First-principles data

r2SCAN+rVV10 run on clean GaAs(001)-c(4×4)α, neutral C atom on As's site, 1.28 nm² cell finished: mean bond length ⟨d(C–host)⟩ for C at a site in the 6th atomic layer = 2.03 Å, mean length of the C atom's bonds to the host (in the eighth atomic layer) = 2.03 Å
r2SCAN+rVV10 run on 180° DW on (10-10) in wurtzite-type Zn0.667Mg0.333O, zigzag IDB*, single disorder realization, 216 sites finished: single-domain lattice constant a = 3.238 Å, single-domain lattice constant c = 5.158 Å
r2SCAN-D4//ωB97X-D3(BJ) run on the gas-phase dissociative ionization e⁻ + WO2S → WOS⁺ + O + 2 e⁻ (remark: not checked against measurements) finished: thermodynamic energy threshold E_thr at 0 K = 14.87 eV
vdW-DF2 run on HfCl4 on an otherwise clean Cu(100) surface, intact molecule, surface coverage 0.99 nm^-2 (remark: the same calculation in r2SCAN+rVV10 missed its lab check) finished: adsorption energy, defined as E(adsorbate/surface) − E(surface) − E(free adsorbate) = -0.37 eV
B3LYP-D4/C-PCM with 12 explicit outer waters run on aqueous [CrCl(OH)2(H2O)3], octahedral, quartet finished: d_avg(Cr–Cl) = 2.409 Å, average Cr–O(hydroxide) bond length = 1.945 Å, mean chromium–oxygen distance for inner-sphere water ligands = 2.050 Å, total number of HBs donated to the outer solvating waters = 7, no. of H-bonds accepted from outer H₂O = 6
HSE06 on r2SCAN geometries run on amorphous In-Ga-O with In:Ga = 1:1, In atom (bonded to 6 O; 3.88 Å from the defect) at an O vacancy holding two H (charge 0; as two H on metals; the missing O was bonded to 1 In and 2 Ga; nearest metals Ga at 1.8 Å, In at 2.1 Å, Ga at 2.9 Å, Ga at 3.0 Å and Ga at 3.3 Å) (remark: such values missed their lab check, which had only other elements; a learned potential made the glass; includes a lasting rearrangement of the glass) finished: C_Q (e²qQ/h) of ¹¹⁵In = -255 MHz
r2SCAN+rVV10 run on Ir_3 cluster on the clean NiAl(110) surface, unreacted adsorbed state (remark: this method missed its lab check) finished: energy of the heaped or upright form less the flat-lying form = 2.08 eV
ωB97M-V//PBE0-D3(BJ) run on gas-phase reaction GeMe3(CF3) → GeMe3 + CF3 finished: BDE_298 = 348.9 kJ/mol, reaction Gibbs free energy at 298 K and 1 bar = 294 kJ/mol, reaction Gibbs free energy at 500 K and 1 bar = 256 kJ/mol, reaction Gibbs free energy at 700 K and 1 bar = 219 kJ/mol
RPBE ΔSCF on r2SCAN+rVV10 geometries run on H_fcc/Ru(0001) at θ_H = 1, C atom (bonded to 2 N, and to Ru of the surface) of intact adsorbed 1,3-dimethylimidazol-2-ylidene, at a coverage of 0.99/nm² (remark: not checked against measurements; at best metastable, as a reacted form is lower) finished: core-level C 1s binding-energy shift (relative to C bonded to 2 N in gaseous IMe, after adding the adsorbate-free surface's work function) = 0.83 eV
ωB97M-V//ωB97X-D3(BJ) run on gas-phase protolysis Ru(C2H5)Cp(CO)2 + HN(CH3)2 → Ru(N(CH3)2)Cp(CO)2 + C2H6 (remark: this method missed its lab check on transition metals' reaction enthalpies) finished: heat of reaction ΔH at 298 K = 17.7 kJ/mol, ΔGr at 1 bar and 100 °C = 26.7 kJ/mol, ΔGr at 1 bar and 200 °C = 29.2 kJ/mol, ΔGr at 1 bar and 300 °C = 31.7 kJ/mol, ΔGr at 1 bar and 400 °C = 34.2 kJ/mol
DD-PBE0 run on O interstitial in amorphous Ga2O3, at a site where it rests at charge 0 as a peroxide ion, with O bonded to Ga at 2.14 Å, Ga at 2.16 Å, and O bonded to Ga at 1.84 Å (remark: a learned potential made the glass; not checked against measurements, and a related check on crystals missed; one site in one model) finished: (0/-2) transition level below the conduction band = 2.26 eV, (0/-2) transition level above the valence band = 2.66 eV
RPBE//rev-vdW-DF2 run on the reaction Mo(NH)F5* → MoNF5* + H* on Mo/N-terminated β-Mo2N(001) (remark: this method puts whole depositions too far uphill) finished: reaction energy with each species adsorbed separately = -0.09 eV
RPBE//rev-vdW-DF2 run on reaction CCHCHCHC* → CHCHCHC* + C* on Si-terminated ZrSi2(021) (axes c < a < b) (remark: not checked against measurements) finished: reaction energy with each species adsorbed separately = -0.19 eV
r2SCAN+rVV10//rev-vdW-DF2 run on Al(C2H5)Cl2 adsorbed on Al-terminated γ-TiAl(110) (remark: the same calculation in rev-vdW-DF2 missed its lab check on binding energies; the slab's lower magnetic state isn't used) finished: harmonic Gibbs free energy of adsorption at 10 Pa and 200 °C = -0.60 eV, harmonic Gibbs free energy of adsorption at 10 Pa and 300 °C = -0.33 eV, harmonic Gibbs free energy of adsorption at 10 Pa and 400 °C = -0.07 eV
CCSD(T)//ωB97X-D3(BJ) run on gas-phase dissociative ionization e⁻ + SiH2(SiMe3) → SiH2 + SiMe3⁺ + 2 e⁻ (remark: not checked against measurements) finished: thermodynamic energy threshold E_thr at 0 K = 8.79 eV
LAK + Boltzmann transport with a constant mean free path run on lutetium nickel phosphide LuNi4P2 in P4_2/mnm, No. 136, cell and coordinates from the r²SCAN meta-GGA (remark: the same calculation in r2SCAN missed its lab check) finished: apparent carrier concentration from the magnitude of the mean Hall coefficient at 295 K = 2.41 ×10²² cm⁻³, μH/λ at 295 K (mean free path λ in nm) = 1.56 cm²/(V s)
RPBE//rev-vdW-DF2 run on reaction Al(CH3)2(Cp)* → Al(CH3)(Cp)* + CH3* on Al/Co-terminated CoAl(110) (remark: no saddle, as the path falls straight to the products; the top lies below the separated reactants or products) finished: maximum energy along the proposed reaction path, relative to the gas-phase reactant = -0.19 eV
GGA-PBEsol run on polar orthorhombic (Pca21) HfO2 with Zr on 25% of the cation sites, zero stress, single Hf24Zr8O64 SQS cell, homogeneous polarization switching with polar and spacer layers interchanged (remark: the same calculation in r2SCAN+rVV10 missed its lab check; another path to the same state is lower; real films switch at far lower fields) finished: homogeneous-switching coercive field from the path's steepest slope, forward = 16.9 MV/cm, backward intrinsic coercive field (maximum-slope estimate from the switching path) = 16.9 MV/cm
ωB97X-D3(BJ) run on gaseous Rh(iPr-amd)(CO)2⁻, doublet, anion of: dicarbonyl(N,N'-diisopropylacetamidinato)rhodium finished: ZPVE = 7.040 eV
r2SCAN+rVV10 run on HfF4 (amorphous), reaction Hf(CO)* + 4 F* → Hf vacancy + HfF4(CO)(g) at a top Hf atom (originally bonded to 6 F), 1.39 nm² surface cell (remark: not checked against measurements; one site of one small amorphous model) finished: desorption energy (E_des) of the etch product = 3.20 eV
r²SCAN run on niobium arsenide NbAs in I4_1md, No. 109, unsupported Ø 0.62 nm nanowire with [100] axial orientation, made, 6 atoms per unit cell, composition Nb3As3, T = 300 K, transport along the wire axis (remark: not checked against measurements) finished: ballistic electrical conductance for a chemical potential shift of -0.2 eV = 4.99 G₀, ballistic electrical conductance for a chemical potential shift of -0.1 eV = 5.00 G₀, ballistic electrical conductance for a chemical potential shift of +0.1 eV = 4.97 G₀, ballistic electrical conductance for a chemical potential shift of +0.2 eV = 4.67 G₀
r²SCAN run on amorphous 2:1:1 indium-gallium-zinc oxide, O atom (bonded to 2 In and 1 Ga; 2.59 Å from the defect) at an O vacancy (charge +2; the missing O was bonded to 2 In and 2 Zn; nearest metals Zn at 2.2 Å, Zn at 2.4 Å, In at 2.5 Å, In at 2.7 Å and Ga at 2.9 Å) (remark: such values missed their lab check; a learned potential made the glass; includes a lasting rearrangement of the glass) finished: NQCC C_Q for ¹⁷O = 4.49 MHz, EFG tensor asymmetry = 0.17
HSE06-D3//r2SCAN+rVV10 run on otherwise bare In0.5Ga0.5As(110) slab with adsorbed ethanethiol, intact molecule, surface coverage 0.69 nm^-2 (remark: the same calculation in r2SCAN+rVV10 missed its lab check; the alloy is an ordered stand-in) finished: adsorption energy, defined as E(adsorbate/surface) − E(surface) − E(free adsorbate) = -1.16 eV
RPBE//r2SCAN+rVV10 run on fluorinated α-Al2O3(0001), θ(F) = 15.3 nm⁻², reaction Al(Me2amd)* + F* + H(Me2amd)(g) → Al(Me2amd)2* + HF(g) (Me2amd = N,N'-dimethylacetamidinate) at a top Al atom (originally bonded to 3 O and 3 F), 1.37 nm² surface cell (remark: not checked against measurements) finished: reaction energy of the ligand uptake step = 1.08 eV
rev-vdW-DF2 run on the reaction SiH2I2* → SiHI2* + H* on Si-terminated NbSi2(10-12) (remark: this method missed its lab check; it probably has a faster way to split; no saddle, as the path falls straight to the products; further bonds break past the saddle) finished: maximum energy along the proposed reaction path, relative to the gas-phase reactant = -1.35 eV
r2SCAN on HSE06 geometries run on monoclinic ZrO2 in P2_1/c, No. 14, Zr interstitial, charge -1, spin 1/2, about C1 symmetry, nucleus: Zr with 7 O at 2.10 to 2.36 Å and 1 Zr at 2.63 Å, 5.11 Å from the atom with the most spin (remark: hardly checked against measurements for such a metal; much of the isotropic part may be the PAW potential's error; the isotropic part is numerically unsure by about 3 MHz; the orbital term is left out, and may be large; the isotropic part lacks core polarization; in a test radical the isotropic part was over 25% off the all-electron value) finished: isotropic hyperfine parameter a for zirconium-91 = 15.9 MHz
DD-PBE0 on HSE06 geometries run on diamond cubic Si, complex formed by Sn at a substitutional site and the Fe interstitial, charge +1, spin 3/2, about C2v symmetry, nucleus: Si with 4 Si at 2.33 to 2.36 Å, 4.8 Å from the atom with the most spin, mean of 2 alike finished: net unpaired spin inside the atomic Voronoi polyhedron = 0.017 electrons
RPBE ΔSCF on r2SCAN+rVV10 geometries run on clean (110)-oriented RuAl surface, Ti atom (bonded to 4 O, and to Ru of the surface) of intact adsorbed Ti(OMe)4, at a coverage of 1.00/nm² (remark: its lab check passed, but had no case like this; its calibration, in a metal, may not carry over; less sure for a transition metal in a compound) finished: Ti 2p3/2 XPS peak position on a Fermi-referenced binding-energy scale calibrated with one measured line = 455.12 eV
transition-state theory on r2SCAN+rVV10 run on β-Si3N4(0001) with mixed NH2 (6.0 per nm²) and NH (6.0 per nm²) termination, reaction N-HfCl2(NH2)* + NH3 → N-HfCl(NH2)2* + HCl (co-reactant's ligand exchange; following N-H* + HfCl4 → N-HfCl3* + HCl and then N-HfCl3* + NH3 → N-HfCl2(NH2)* + HCl; the grafted Hf is bonded to one N and three NH2 of the surface), 1.50 nm² surface cell (remark: this method missed its lab check on barriers; the products lie above the transition state) finished: log10 k_int (k_int in s⁻¹, from an intermediate) at 300 °C = 3.5, log10 k_int (k_int in s⁻¹, from an intermediate) at 400 °C = 4.9
a collision-limit estimate on CCSD(T)//PBE0-D3(BJ) run on gas-phase reaction TaCl5(py) → TaCl5 + pyridine, py: pyridine (remark: not checked against measurements) finished: common logarithm of an upper bound on the high-pressure-limit rate constant in s⁻¹ at 200 °C = 4.9, common logarithm of an upper bound on the high-pressure-limit rate constant in s⁻¹ at 300 °C = 7.3, common logarithm of an upper bound on the high-pressure-limit rate constant in s⁻¹ at 400 °C = 9.0
r²SCAN run on amorphous InGaZnO4 (cooled at 3 K/ps), O atom (bonded to 1 In, 2 Ga and 1 Zn; 2.80 Å from the defect) at an O vacancy (charge 0; the missing O was bonded to 3 In; nearest metals In at 1.7 Å, In at 2.1 Å, In at 2.4 Å, Ga at 2.9 Å and Ga at 3.5 Å) (remark: such values missed their lab check; a learned potential made the glass) finished: NQCC C_Q for ¹⁷O = 5.55 MHz, EFG tensor asymmetry = 0.50
ωB97M-V//ωB97X-D3(BJ) run on gaseous TaH2⁻, anion of: tantalum dihydride (remark: a ground state's spin is unsure) finished: GS spin multiplicity = 3